H/Si(111) at a coverage of one H on every top-layer Si atom, etch step (*Si)GeCl3 + HCl(g) → *SiH + GeCl4(g) (HCl breaking the last Ge-Si back bond), A_cell = 1.15 nm² by r2SCAN+rVV10 (remark: not checked against measurements) → initial-state adsorption energy E_ad (negative for binding) -0.23 eV, relative energy of the separated products (separated reactants = 0) 0.18 eV, energy of reaction from infinitely separated reactants to surface-bound products prior to desorption -0.10 eV, E_des of the gaseous product 0.29 eV
amorphous SiO₂ with a surface OH density of 4.1 nm⁻², etch step (*O)SiF3 + CH2F2(g) → *OCH2F + SiF4(g) (CH2F2 breaking the last Si-O back bond; once the site has reacted with 2 HF), four-coordinate Si site, Si-F = 1.56/1.57/1.57 Å and Si-O = 1.60 Å in the initial state, 1.60 Å bond dissociates, 1.45 nm² periodic cell by RPBE//r2SCAN+rVV10 (remark: not checked against measurements; one patch of a glass that a learned potential made; one site of one small amorphous model; the surface is metastable, as it has a lower form) → initial-state adsorption energy E_ad (negative for binding) 0.20 eV, relative energy of the separated products (separated reactants = 0) -0.04 eV, reaction energy ΔE at the most favourable site found (isolated reactants to isolated products) -0.18 eV, energy of reaction from infinitely separated reactants to surface-bound products prior to desorption 0.30 eV